Computed values

1. orthorhombic LiGd2AsS2 in Immm: r2SCAN meta-GGA enthalpy of formation -1.92 eV/atom
2. orthorhombic CaAl4S7 in Pmn2_1: r2SCAN meta-GGA enthalpy of formation -1.41 eV/atom
3. orthorhombic Cs2Se3 in Cmc2_1: r2SCAN+rVV10 enthalpy of formation -1.01 eV/atom
4. monoclinic Ba2CaCuSb2F14 in C2/c: r2SCAN meta-GGA enthalpy of formation -3.14 eV/atom
5. Hf5In2C3 in R-3m: r2SCAN meta-GGA enthalpy of formation -0.89 eV/atom
6. hexagonal ErTmH2I4 in P-6m2: r2SCAN+rVV10 enthalpy of formation -1.36 eV/atom
7. orthorhombic Ba12Zn5In in Immm: r2SCAN meta-GGA enthalpy of formation -0.16 eV/atom
8. monoclinic LiGaCl4 in P2_1/c: r2SCAN meta-GGA enthalpy of formation -1.61 eV/atom
9. monoclinic Li2YNpCl8 in P2/m: r2SCAN+rVV10 enthalpy of formation -2.38 eV/atom
10. La2Pd4ZnGe3 in P-4m2: r2SCAN meta-GGA enthalpy of formation -0.86 eV/atom
11. orthorhombic Cs2LiTaSe4 in Fddd: r2SCAN+rVV10 enthalpy of formation -1.35 eV/atom
12. orthorhombic Sr2BiFeO5 in Cmc2_1: r2SCAN+U enthalpy of formation -2.24 eV/atom
13. rhombohedral FrBiF6 in R-3: r2SCAN meta-GGA enthalpy of formation -2.39 eV/atom
14. monoclinic Zr4Co2Zn5 in P2/m: r2SCAN meta-GGA enthalpy of formation -0.25 eV/atom
15. monoclinic CuAg4 in C2/m: r2SCAN meta-GGA enthalpy of formation 0.04 eV/atom
16. monoclinic Cs2GeSe2S in C2/m: r2SCAN+rVV10 enthalpy of formation -1.10 eV/atom
17. monoclinic InSn(BF4)F2 in C2: r2SCAN+rVV10 enthalpy of formation -2.57 eV/atom
18. monoclinic BaSi2TeO8 in C2/m: r2SCAN meta-GGA enthalpy of formation -2.42 eV/atom
19. triclinic C32H26CoF6N4O6 in P-1: r2SCAN+rVV10 enthalpy of formation -0.38 eV/atom
20. monoclinic TiCu2Au2 in C2/m: r2SCAN meta-GGA enthalpy of formation -0.22 eV/atom
21. monoclinic Sc2Co4Ga3 in C2/m: r2SCAN meta-GGA enthalpy of formation -0.36 eV/atom
22. ScMnSi in P4/nmm: r2SCAN meta-GGA enthalpy of formation -0.65 eV/atom
23. orthorhombic La2MgZnTe5 in Cmc2_1: r2SCAN+rVV10 enthalpy of formation -1.37 eV/atom
24. (NH4)2Cu3(PO3F)4 in P21/c: r2SCAN+rVV10 enthalpy of formation -1.66 eV/atom